Mg3Ca (Pm-3m)
functional: PET-OMAD-S (machine-learned potential)
bulk modulus K: 29 GPa

BaCdSn2Te4 (P2/m)
functional: PET-OMAD-S (machine-learned potential)
bulk modulus K: 38 GPa

SrHfNbVO8 (Cm)
functional: DFT-PBEsol
bulk modulus K: 53 GPa

Ga2AlP2N (Imm2)
functional: MACE-MPA-0 (machine-learned potential)
bulk modulus K: 96 GPa

InNbCu4 (F-43m)
functional: PET-OMat-S (machine-learned potential)
bulk modulus K: 129 GPa

Mg2Cd3Se2S3 (Cm)
functional: DFT-PBEsol
bulk modulus K: 55 GPa

Ta5Mo (P-3m1)
functional: hybrid DFT (HSE06)
bulk modulus K: 214 GPa

ordered BaGa0.5Al0.5 (R3m)
functional: hybrid DFT (HSE06)
bulk modulus K: 19 GPa

NaBaSeF (P4/nmm)
functional: PET-MAD-S 1.6 (machine-learned potential)
bulk modulus K: 38 GPa

AgSnSb (F-43m)
functional: DFT (r2SCAN)
bulk modulus K: 63 GPa

TiFeIrIn (F-43m)
functional: PET-OMat-S (machine-learned potential)
bulk modulus K: 164 GPa

B2AsP (P-4m2)
functional: DFT (r2SCAN)
bulk modulus K: 156 GPa